Simulation summary

Crystal	Space group	System	Method	Remark	Result
one Ag atom on free-standing monolayer h-BN with a four-atom hole (one N and its three neighbours)	-	-	RPBE on r2SCAN+rVV10 geometries	the same calculation in r2SCAN+rVV10 missed its lab check	maximum binding energy over all sites, relative to the free atom (positive = bound) 2.10 eV; transition-state energy for penetration relative to the free atom -2.06 eV; energy change from an adatom on the pristine sheet to the most stable site -2.33 eV; energy difference between the penetration transition state and an adatom on the pristine sheet, positive if the transition state is higher -2.28 eV
zinc-blende GeSi	#216	W on the Ge site (WGe), ordered host lattice, charge-neutral defect, N↑ − N↓ = 2	GGA-PBEsol	from a small supercell, whose images affect the defect strongly	d_W–Si (4 nearest Si) 2.42 angstrom; stretching force constant between tungsten and each of its 4 nearest silicon atoms 10.5 eV/Å²
amorphous-phase InGaZnO4	-	O atom (bonded to 3 In; 2.74 Å from the defect) at an O vacancy holding one H (charge -1; as H on metal; the missing O was bonded to 2 In and 1 Ga; nearest metals Ga at 2.1 Å, Ga at 2.3 Å, In at 2.6 Å, In at 2.8 Å and In at 3.5 Å)	r²SCAN	not checked against measurements; a learned potential made the glass; it may ionize in a larger cell; metals trap two of the electrons, and in HSE06 such forms are almost never as stable as charge +1; without the cell's charged background, about 0.2 eV higher per unit of positive charge; with the core hole its sign may differ	O 1s binding energy shift in the initial-state approximation, relative to the O mean in the pristine film -0.36 eV; initial-state O 1s core-level shift (CLS) from the same atom's binding energy in the pristine structure 0.17 eV
gaseous AlCl3(CO)⁺	-	doublet, cation of: carbonyltrichloroaluminium	ωB97X-D3(BJ)	-	θ_max(Cl–Al–Cl) 132 °
OH-terminated amorphous SiO2 (4.1 OH nm⁻²)	-	reaction O-H* + HfCpCl3 → O-HfCl3* + CpH (HfCpCl3 = trichloro(cyclopentadienyl)hafnium), supercell area of 1.45 nm²	rev-vdW-DF2//r2SCAN+rVV10	r2SCAN+rVV10 missed its lab check on barriers; one patch of a glass that a learned potential made; the adsorbed and transition states count from slightly different forms of the surface; the reference surface relaxed to a lower form; the slab has a lower form	ETS − EIS, with the adsorbed state as initial state (IS) 1.02 eV
wurtzite gallium mononitride	#186	Pb on the Ga site (PbGa), most stable configuration of each charge state	HSE	not checked against measurements	defect level E(+1/0) − Ev, hydrostatic strain with ΔV/V₀ = -1.5% 2.734 eV; defect level E(+1/0) − Ev, hydrostatic strain with ΔV/V₀ = +1.5% 2.612 eV; (+1/0) charge transition level above the VBM at -2% biaxial strain in the (001) plane 2.682 eV; (+1/0) charge transition level above the VBM at +2% biaxial strain in the (001) plane 2.478 eV; (+1/0) charge transition level above the VBM at -1% strain under uniaxial stress along [100] 2.640 eV; (+1/0) charge transition level above the VBM at +1% strain under uniaxial stress along [100] 2.629 eV
Ca2Pd2Ga	C2/c	r2SCAN structure, axes b < c < a	PBEsol + Boltzmann transport with a constant mean free path	the same calculation in r2SCAN missed its lab check; the mean Hall coefficient's sign depends on the scattering that is assumed; so anisotropic that a polycrystal's value can lie far from the mean	directionally averaged low-field Hall coefficient R0 at T = 295 K 1.79 ×10⁻¹⁰ m³/C
Ir(111) slab with a p(2×2) array of O adatoms in threefold fcc positions (¼ monolayer)	-	S atom (bonded to H and C, and to Ir of the surface) of intact adsorbed EtSH, at a coverage of 0.98/nm²	PBEsol ΔSCF on r2SCAN+rVV10 geometries	its lab check passed, but had no case like this	sulfur 2p3/2 electron binding energy below the Fermi level after calibration against a single experimental peak 163.47 eV
bare Cu(111)	-	reaction Hf(OiPr)4 → Hf(OiPr)3* + OiPr* (Hf(OiPr)4 = tetraisopropoxohafnium) at a full inhibitor layer of aniline (bound by aniline → C6H6N* + ½ H2; 5.4 per nm²), less one molecule per cell,, 1.48 nm² cell, gas at 10 Pa	transition-state theory on r2SCAN+rVV10	not checked against measurements; from a constrained structure, not a true saddle; the final products' energy is unknown; with estimated vibrations	log10(net TOF / s⁻¹) at 150 °C, without competing reactions -36.1; log10(net TOF / s⁻¹) at 250 °C, without competing reactions -30.0; log10(net TOF / s⁻¹) at 350 °C, without competing reactions -25.8
gas-phase ligand-exchange reaction IrF6 + SiH2I2 → IrF5I + SiH2FI	-	-	transition-state theory with Eckart tunneling on r2SCAN-D4//ωB97X-D3(BJ)	not checked against measurements; in ωB97M-V at 300 °C it's limited by collisions, so only an upper bound; one step's saddle wasn't found in DFT; overstated, as the saddle lies below the reactants; strong spin-orbit coupling is left out	log10 of the high-pressure-limit rate constant (cm³ molecule⁻¹ s⁻¹) at 100 °C -14.4; log10 of the high-pressure-limit rate constant (cm³ molecule⁻¹ s⁻¹) at 200 °C -14.2; log10 of the high-pressure-limit rate constant (cm³ molecule⁻¹ s⁻¹) at 300 °C -14.1; log10 of the high-pressure-limit rate constant (cm³ molecule⁻¹ s⁻¹) at 400 °C -14.0
cobalt monosilicide	#198	free-standing (100) nanofilm (thickness 0.44 nm), at 300 K, transport along the better-conducting in-plane <100> axis, 8 atomic layers thick, two Co/Si surfaces each cut 0.87 Å above the adjacent Co/Si layer	RPBE on rescaled r2SCAN geometries	not checked against measurements; the relaxation wasn't fully converged; functionals differ widely on its moments; a lower magnetic state may have been missed	ballistic conductance per unit width 2.08 G₀/nm; ballistic conductance per unit area 0.362 ×10¹⁵ S/m²; conductance per unit cross section relative to bulk in the ballistic limit 4.80; ratio of electrical conductivity to that of the bulk for a common constant relaxation time 5.75
β-phase Ga2O3(010) surface after hydroxylation, with areal densities of 5.8 nm⁻² for terminal OH and 5.8 nm⁻² for bridging OH	-	reaction O-H* + MoO2Cl2 → O-MoO2Cl* + HCl (first ligand exchange), surface supercell of 1.37 nm²	HSE06-D3(BJ)//r2SCAN+rVV10	r2SCAN+rVV10 missed its lab check on barriers; a higher saddle may lie on the way	surface reaction barrier from the adsorbed reactant, E_act 1.06 eV; ETS − E(separated reactants) -0.69 eV; reverse barrier from the adsorbed products 0.67 eV